K3P (P63/mmc) was studied in r²SCAN+rVV10, where its shortest K–P bond length equals 3.25 angstrom.
Within DFT (r2SCAN), LiTlNd2Mo4O16 (C2/c) is found to have a shortest Mo–O bond length of 1.73 angstrom, a shortest Li–O bond length of 2.01 angstrom, a shortest Nd–O bond length of 2.37 angstrom and a shortest Tl–O bond length of 2.77 angstrom.
Sc4Pt2CuZn (R-3m) was studied in DFT (r2SCAN), where its shortest Sc–Cu bond length equals 2.79 angstrom, its shortest Sc–Pt bond length equals 2.81 angstrom and its shortest Sc–Zn bond length equals 2.86 angstrom.
Within DFT (r2SCAN), hexagonal Co3LuB2 (#191) is found to have a shortest Co–B bond length of 2.05 angstrom and a shortest Lu–B bond length of 2.87 angstrom.
Within r²SCAN+U, tetragonal NpO3 (#140) is found to have a shortest Np–O bond length of 1.86 angstrom.
Within DFT (r2SCAN), tetragonal Co2Zr2Y (#139) is found to have a Co–Co nearest-neighbor distance of 2.19 angstrom, a shortest Zr–Co bond length of 2.62 angstrom and a shortest Y–Co bond length of 3.30 angstrom.
tetragonal AlGa2Zn (#123) was studied in DFT (r2SCAN), where its shortest Ga–Al bond length equals 2.83 angstrom and its shortest Zn–Ga bond length equals 2.83 angstrom.
cubic Zr6NiBr15 (#229) was studied in r²SCAN+rVV10, where its shortest Ni–Zr bond length equals 2.51 angstrom and its shortest Zr–Br bond length equals 2.68 angstrom.
Within r²SCAN+rVV10, rhombohedral BiRbSeS (#160) is found to have a shortest Bi–S bond length of 2.87 angstrom, a shortest Bi–Se bond length of 2.95 angstrom and a shortest Rb–S bond length of 3.29 angstrom.
rhombohedral InPd3Na2 (#166) was studied in DFT (r2SCAN), where its shortest Pd–In bond length equals 2.69 angstrom and its Na–Na nearest-neighbor distance equals 3.10 angstrom.
Within r²SCAN+rVV10, cubic AuSr2As (#225) is found to have a shortest Sr–As bond length of 3.27 angstrom and a shortest Sr–Au bond length of 3.27 angstrom.
orthorhombic InBa2GeTe5 (#36) was studied in r²SCAN+rVV10, where its shortest Ge–Te bond length equals 2.66 angstrom, its shortest In–Te bond length equals 2.77 angstrom and its shortest Ba–Te bond length equals 3.46 angstrom.
Within DFT (r2SCAN), cubic InZnAgPd (#216) is found to have a shortest Ag–Zn bond length of 2.78 angstrom, a shortest Pd–In bond length of 2.78 angstrom and a shortest Pd–Zn bond length of 2.78 angstrom.
Within DFT (r2SCAN), SrAgIn3 (I4mm) is found to have a shortest Ag–In bond length of 2.71 angstrom and a shortest Sr–Ag bond length of 3.54 angstrom.
monoclinic PtBrCl3 (#9) was studied in r²SCAN+rVV10, where its shortest Pt–Cl bond length equals 2.28 angstrom and its shortest Pt–Br bond length equals 2.42 angstrom.
monoclinic Pu3FeRb2O12 (#12) was studied in r²SCAN+U, where its shortest Pu–O bond length equals 1.88 angstrom, its shortest Fe–O bond length equals 1.96 angstrom and its shortest Rb–O bond length equals 3.26 angstrom.
Within DFT (r2SCAN), rhombohedral RhCr2C (#166) is found to have a shortest Cr–C bond length of 1.99 angstrom and a shortest Cr–Rh bond length of 2.67 angstrom.
Within r²SCAN+rVV10, triclinic C16H10CuF6N2O2 (#2) is found to have a shortest H–C bond length of 1.08 angstrom, a shortest C–O bond length of 1.29 angstrom, a shortest C–F bond length of 1.34 angstrom, a shortest N–C bond length of 1.34 angstrom and a shortest Cu–O bond length of 1.91 angstrom.
orthorhombic Sc2Se3 (#71) was studied in DFT (r2SCAN), where its shortest Sc–Se bond length equals 2.68 angstrom.
monoclinic GaPd3Sr3 (#12) was studied in DFT (r2SCAN), where its shortest Pd–Ga bond length equals 2.54 angstrom, its Pd–Pd nearest-neighbor distance equals 2.76 angstrom and its shortest Sr–Pd bond length equals 3.11 angstrom.
Within DFT (r2SCAN), orthorhombic Sc4CaS6 (#63) is found to have a shortest Sc–S bond length of 2.52 angstrom and a shortest Ca–S bond length of 2.76 angstrom.
Within DFT (r2SCAN), monoclinic Y6GeSi2S3 (#12) is found to have a shortest Y–Ge bond length of 2.85 angstrom, a shortest Y–Si bond length of 2.85 angstrom and a shortest Y–S bond length of 2.87 angstrom.
Within DFT (r2SCAN), ScFeRu2C (P4/mmm) is found to have a shortest Fe–C bond length of 1.91 angstrom, a shortest Ru–C bond length of 2.06 angstrom and a shortest Sc–Ru bond length of 2.81 angstrom.
hexagonal ordered Hf0.5Zr0.5B2 (#191) was studied in DFT (r2SCAN), where its B–B nearest-neighbor distance equals 1.82 angstrom, its shortest Hf–B bond length equals 2.51 angstrom and its shortest Zr–B bond length equals 2.55 angstrom.